Simulation summary

W5Mo3 (space group P4/mmm), (110) surface, 4.4 Å film by PBEsol → work function 4.56 eV
(010)-oriented intermetallic Sc₃Rh surface (space group Pnma), d_slab = 8.4 Å by optPBE-vdW → work function 3.14 eV